Formula	Space group	Functional	Result
Ca2Cu3Ga5	P-4m2	r²SCAN	reflectance (450 nm) 62 %; reflectance (550 nm) 63 %; reflectance (633 nm) 64 %; reflectance (650 nm) 65 %
RhPdGa2	C2/m	r²SCAN	bulk modulus 177 GPa
orthorhombic lithium magnesium nitride	-	r²SCAN	hydrostatic bulk modulus 104 GPa
Rb3Mn4F12	Im-3m	r2SCAN+U	unscreened plasma energy of free electrons 1.80 eV; lowest plasmon 1.33 eV; width of clear window above plasmon 6.77 eV; sunlight absorbed by an opaque piece 78 %; daylight through a 10 nm film 99 %; mean interband ε2 from 800 to 2500 nm 0.52
ordered Ta0.5Nb2.5Sb	P-4m2	r²SCAN	reflectance (450 nm) 56 %; reflectance (550 nm) 57 %; reflectance (633 nm) 55 %; reflectance (650 nm) 55 %
Mn2Rh6B	Fm-3m	r²SCAN	mean Bader basin volume (Mn) 10.6 Å³; mean Bader basin volume (Rh) 15.6 Å³; mean Bader basin volume (B) 5.3 Å³
Sc2V4Si3C3	C2/c	r²SCAN	unscreened plasma energy of free electrons 2.42 eV; least unscreened plasma energy over polarisations 1.94 eV; lowest plasmon 18.59 eV; sunlight absorbed by an opaque piece 44 %; daylight through a 10 nm film 28 %; width of hyperbolic range 0.00 eV
Mn2AlCr3Se8	R-3m	r²SCAN	electron density of states mass 0.97 m_e; effective density of conduction states at 300 K 2.4e+19 per cm³; distance to the next conduction band of its spin 0.01 eV; distance to the conduction bottom of the other spin 0.18 eV; hole mass 1.2 m_e; hole density of states mass 1.5 m_e
Sc4PdAg2Ga	R-3m	r²SCAN	shear modulus 36.1 GPa; Young's modulus 96.1 GPa; Poisson ratio 0.33; density 6.21 g/cm³; hydrostatic bulk modulus 95.8 GPa; universal anisotropy index 0.85
C6H11NO4	C2	r2SCAN+rVV10	formation energy -0.51 eV per atom
Sr2PdTiO6	I4/m	HSE06	calculated least direct gap 2.33 eV; calculated band gap with spin-orbit coupling 2.27 eV
NbCrSi4	C2/m	r²SCAN	absorption of a small sphere in water (400 to 700 nm) 6.8 μm²/μm³; absorption of a small sphere in water (700 to 1350 nm) 3.8 μm²/μm³
Ti2Pd3Cu3	R32	r²SCAN	unscreened plasma energy of free electrons 3.55 eV; least unscreened plasma energy over polarisations 3.37 eV; lowest plasmon 10.50 eV; sunlight absorbed by an opaque piece 47 %; daylight through a 10 nm film 24 %; width of hyperbolic range 0.00 eV
La2Pd4CuP3	P-4m2	r²SCAN	states at the Fermi level 0.36 per eV per atom
Zr3Zn2	P4/mmm	r²SCAN	volume 19.4 Å³ per atom
AcCoSn2	Cmcm	r²SCAN	electrons per atom (filled shells, Ac 6d) 2.3; band centre from the Fermi level (filled shells, Ac 6d) -2.66 eV; electrons per atom (filled shells, Ac 5f) 0.4; band centre from the Fermi level (filled shells, Ac 5f) -3.00 eV; electrons per atom (filled shells, Co 3d) 7.9; band centre from the Fermi level (filled shells, Co 3d) -1.84 eV
SmCoIn5	P4/mmm	r²SCAN	nearest neighbours (Co–In) 2.69 Å; nearest neighbours (Sm–In) 3.23 Å
Cs3Li2PbF9	P-3m1	r2SCAN+SOC	valence spin splitting 0.00 meV; valence spin splitting coefficient α 0.00 eV Å; conduction spin splitting 0.00 meV; conduction spin splitting coefficient α 0.00 eV Å
YbRe3O12	P63/m	HSE06	calculated least direct gap 4.52 eV
PrICl2	P21/m	r2SCAN+rVV10	mean electron effective mass 1.10 electron masses
Pa2I8Cl	C2/m	r2SCAN+rVV10	volume 49.5 Å³ per atom
W5Sb4	I4/m	r²SCAN	unscreened plasma energy of free electrons 3.09 eV; least unscreened plasma energy over polarisations 2.69 eV; lowest plasmon 20.49 eV; sunlight absorbed by an opaque piece 49 %; daylight through a 10 nm film 30 %; width of hyperbolic range 0.00 eV
Hg3AsS4Br	P63mc	r²SCAN	mean Bader charge (Hg) 0.60 e; mean Bader charge (As) 0.86 e; mean Bader charge (S) -0.53 e; mean Bader charge (Br) -0.57 e
NbPt8	I4/mmm	r²SCAN	field gradient Vzz (Nb) -1.45 ×10²¹ V/m²; field gradient's asymmetry (Nb) 0.00; quadrupole coupling size (Nb) 11.2 MHz; highest NQR line (Nb) 1.87 MHz